{"compound": "InBNP", "space_group": "P3m1, #156", "method": "r²SCAN", "bulk elastic modulus [GPa]": 137}